Al1 O2 P1 S2 (P1) by SevenNet-0 (machine-learned potential) → B0 22 GPa
BePbN2 (I-42d) by DFT (PBEsol) → B0 144 GPa
LaCuGa2Al (I-4m2) by DFT (PBEsol) → B0 90 GPa
Ta2V5 (I4/mmm) by DFT (PBEsol) → B0 198 GPa
Cu1 Se2 Y1 (C2/m) by MACE-MPA-0 (machine-learned potential) → B0 49 GPa
Hf2 In6 La1 Zn3 (C2/m) by PET-MAD-S 1.6 (machine-learned potential) → B0 73 GPa
NiCu3Al4 (P4/mmm) by MACE-MPA-0 (machine-learned potential) (remark: doubtful: it relaxed to a cell whose proportions differ from the given one's by over 8%) → B0 121 GPa
Lu3 N4 Ta1 (Cmmm) by PET-OMAD-S (machine-learned potential) → B0 223 GPa
Cu1 Rb1 Se1 Te2 (C2/c) by MACE-MPA-0 (machine-learned potential) (remark: doubtful: the cell is unstable against strain in DFT) → B0 28 GPa
C6 Hf1 Ta2 W3 (P4mm) by DFT (PBEsol) → B0 349 GPa
Hf2 N2 Sc1 (Immm) by DFT (PBEsol) → B0 179 GPa
BeMgSi2P4 (I-4) by DFT (PBEsol) → B0 86 GPa
Al5P3As2 (Imm2) by PET-OMAD-S (machine-learned potential) → B0 77 GPa
Nb2 Si6 Ti1 (C222) by DFT (PBEsol) → B0 177 GPa
ordered ZrSi0.5Ge0.5O4 (I-4m2) by DFT (r2SCAN) → B0 219 GPa
Bi2 O8 S1 Sb4 (P-1) by DFT (r2SCAN) → B0 15 GPa
Ag1 Cu1 Se6 Sr2 Y2 (Amm2) by MACE-MPA-0 (machine-learned potential) → B0 42 GPa
ordered Mg0.375Cd0.125Zn0.5S (P3m1) by PET-OMAD-S (machine-learned potential) → B0 65 GPa
Si3 Sr1 Zn4 (P4/mmm) by DFT (PBEsol) → B0 77 GPa
Ba2SrAl2MoO9 (P-3m1) by DFT (PBEsol) → B0 160 GPa
GaVO4 (gallium vanadate) (I-4) by MACE-MPA-0+D3(BJ) (machine-learned potential) → B0 12 GPa
Cs2 In1 S4 Sc1 (P-3m1) by DFT (PBEsol) → B0 49 GPa
BaSrCa2Li (P4/mmm) by DFT (PBEsol) → B0 13 GPa
Mg2AsPS6 (R3) by r2SCAN+D3(BJ) → B0 31 GPa